Calculated properties

## cubic W in Im-3m, substitutional Au on the W site at the maximum of the generalized stacking fault energy (GSFE) curve for 1/2[11-1] slip on the (112) plane
PBEsol on r2SCAN geometries results
remark: not checked against measurements; the reference site may not be converged
segregation energy (on the site nearest the fault plane, negative if bound): -1.412 eV

## Ta in Im-3m, Rh on Ta's site at the top of the slip by 1/2[1-11] on (110)
PBEsol on r2SCAN geometries results
remark: not checked against measurements
segregation energy (on the site nearest the fault plane, negative if bound): 0.202 eV
segregation energy (on the lowest site near the fault, negative if bound): 0.024 eV